DFT results

formula; symmetry; case; theory; remark; result
the gas-phase dissociative electron attachment e⁻ + NbHEt4 → NbHEt3 + C2H5⁻; -; -; ωB97M-V//ωB97X-D3(BJ); not checked against measurements; thermodynamic threshold (T = 0 K) 2.10 eV
aqueous acid hydrolysis with H3O⁺ of the Sn–O bond of Sn(OH)3–OSi(OH)3 (cluster model of Sn silicate); -; 3 further explicit waters, etchant at 1 mol/L, hydrolysis; LC-ωPBE-D3(BJ)/SMD//B3LYP-D4; "this method missed its lab check; includes the metal's uptake of water; the metal may hold too few waters; forms with a further bridge, which can be much lower, were left out"; ΔG_PC relative to isolated reactants (T = 25 °C) -17.5 kJ mol⁻¹
4H-SiC; -; Ga_C center, 4H polytype, hexagonal (h) C site, neutral, 1 unpaired electron, averaged over directions; HSE06 (partly with r2SCAN force constants) + T-matrix and Boltzmann transport; "the same calculation in r2SCAN missed its lab check; leaves out scattering by the defect's spin or reorientation; rough, as it's largely extrapolated to long waves; rough, as its electronic state depends on the k-points"; lattice thermal conductivity at 300 K for a defect concentration of 1 × 10²¹ cm⁻³ 40.7 W/(m·K)
adsorbed W(CO)6 on clean AlN(10-10); -; coverage 1.08 per nm², reacted: split into WC6O5 (on Al and N) and O (on Al), 1 C-O bond opened; rev-vdW-DF2//r2SCAN+rVV10; "not checked against measurements; other products may be lower"; E_ads for reactive adsorption from the gas phase (negative if exothermic) -5.63 eV
amorphous In-Ga-O with In:Ga = 2:1; -; "O atom (bonded to 2 In and 1 Ga; 2.95 Å from the defect) at an O vacancy (charge 0; the missing O was bonded to 2 In and 2 Ga; nearest metals In at 1.7 Å, Ga at 1.7 Å, In at 2.1 Å, Ga at 2.9 Å and Ga at 3.6 Å)"; LAK on r2SCAN geometries; "such values missed their lab check; a learned potential made the glass; includes a lasting rearrangement of the glass"; ¹⁷O QCC (C_Q) 4.76 MHz
InGaZnO4 (amorphous); -; "Ga atom (with a share of the trapped electrons; neighbours O at 1.92, 1.93 and 2.00 Å; H at 1.96 Å; nearest metal Ga at 2.49 Å; 1.47 Å from the defect) at an O vacancy holding one H (charge -1; as H on metal; the missing O was bonded to 2 Ga and 1 Zn; nearest metals Ga at 1.5 Å, Ga at 1.5 Å, Zn at 2.0 Å, Zn at 3.8 Å and In at 3.8 Å)"; LAK ΔSCF on r2SCAN geometries; "not checked against measurements; a learned potential made the glass; metals trap two of the electrons, and in HSE06 such forms are almost never as stable as charge +1; without the cell's charged background, about 0.2 eV higher per unit of positive charge"; Ga 2p BE shift vs. mean Ga BE of the defect-free film -0.38 eV
ZnTe; -; V_Zn center, net spin 1 μB at charge -1 and 0 μB at charge -2; DD-r2SCAN; such values missed their lab check; "effective phonon energy ħΩ in charge state -1, along the -1/-2 configuration coordinate 8 meV; Franck–Condon relaxation energy in charge state -2 after a vertical transition from charge state -1 0.16 eV; dimensionless Huang–Rhys coupling constant S for the defect relaxing in charge state -2 from its charge -1 geometry 13; effective phonon energy ħΩ in charge state -2, along the -1/-2 configuration coordinate 11 meV; emission FWHM at 0 K for electron capture in charge state -1 0.12 eV"
subsurface interstitial F under the Si/Ti-terminated TiSi(210) surface; -; axes b < c < a, the most weakly bound atom of an adsorbed layer of 5.1 F atoms/nm² (5 per cell), with the others left on the surface, most stable site 2.15 to 4.3 Å deep; BEEF-vdW on rescaled rev-vdW-DF2 geometries; the same calculation in rev-vdW-DF2 missed its lab check on pure metals; energy difference ΔE with respect to F at the surface adsorption site 2.52 eV
near-interface H_i at the GaAs(110)/HfO2 interface; -; 6.2 Å into the GaAs from interface 2, the lower (110) face of GaAs against HfO2, bonded to 1 As + 1 Ga at charge +1, bonded to 1 Ga at charge -1; HSE06; "one site in one model; a metastable level; this method missed its lab check"; "ε(0/-1) − E_VBM, GaAs 0.34 eV; trap depth below the GaAs conduction band edge, 0/-1 transition 0.91 eV; (0/-1) charge transition level above the a-HfO2 VBM 3.52 eV; E_CBM(a-HfO2) − ε(0/-1) 2.03 eV"
amorphous Ga-Zn oxide (Ga:Zn = 2:1); -; "O atom (bonded to 2 Ga and 1 Zn; 2.87 Å from the defect) at interstitial H (charge -1; as H on metal; nearest metals Ga at 1.5 Å, Ga at 3.3 Å, Zn at 3.3 Å, Ga at 3.3 Å and Ga at 3.4 Å)"; r2SCAN; "such values missed their lab check; a learned potential made the glass; usually not the lowest form at this charge; includes a lasting rearrangement of the glass"; "¹⁷O QCC (C_Q) 5.35 MHz; EFG asymmetry parameter η 0.67"
CHCHC* → CHC* + CH* on the Mo/Si-terminated tetragonal MoSi2(110) surface; -; -; harmonic transition-state theory on RPBE//rev-vdW-DF2; -; "log10(k_f/s⁻¹) at 200 °C -7.1; log10(k_f/s⁻¹) at 300 °C -3.5; log10(k_f/s⁻¹) at 400 °C -0.9; log10 of the reverse rate coefficient in s⁻¹ per surface site at 300 °C, for unit coverages of the reacting species -2.6"
surface reaction CH3CH(CH3)OH_ads → CH3CH(CH3)O_ads + H_ads on Mo(110) with 1.8 × 10¹⁴ cm⁻² of preadsorbed CH2CHCHCH2; -; 1.12 nm² cell; optB88-vdW//rev-vdW-DF2; "the same calculation in rev-vdW-DF2 missed its lab check on clean surfaces' barriers; the layer has a lower arrangement that the search missed"; "forward activation barrier from the adsorbed reactant 0.27 eV; E_TS(covered) − E_TS(clean), both relative to the gas phase 0.17 eV"
H interstitial in amorphous In-Ge-O (In:Ge = 5:1); -; 155-atom sample no. 6, Fermi level at the conduction band minimum, against ½H2; DD-PBE0; "a learned potential made the glass; not checked against measurements"; "formation energy at the most stable site in charge state +1 -1.10 eV; energy of formation at the most favourable site (charge -1, only the hydride included at -1) 0.76 eV"
a Si dangling bond (backed by two Si and one Ge) with added F near the interface of nitrided SiO2 on Si0.75Ge0.25(110) strained to Si; -; 1.0 Å into the Si0.75Ge0.25 from interface 2; r2SCAN; "one site in one model; the site was built around H, so may be tight; a lower structure may be missing; not checked against measurements"; "passivation energy referenced to molecular F2 (negative = exothermic, E_F at mid-gap of Si0.75Ge0.25) -4.88 eV; passivation energy using HF, liberating 1/2 H2, negative when exothermic, with E_F at gap centre of Si0.75Ge0.25 -2.06 eV"
Tl-doped AlN (P63mc, 2.78% of Al sites substituted, 1.3×10²¹ cm⁻³); -; periodic array of neutral dopants, at the undoped r2SCAN lattice, no spin-orbit coupling; HSE06 on r2SCAN geometries; not checked against measurements; "mean energy of the Tl s level in the conduction band (above the valence band edge) 5.38 eV; bottom of the Tl s level in the conduction band (above the valence band edge) 5.38 eV; top of the Tl s level in the conduction band (above the valence band edge) 5.38 eV; filling of the Tl s level in the conduction band 0.0 %; share on Tl of the Tl s level in the conduction band 38 %"
Mo2C; Pbcn; Pt_Mo center; PBEsol on r2SCAN geometries; not checked against measurements; dissolution energy of Pt with elemental bulk Pt and Mo as reference states 1.62 eV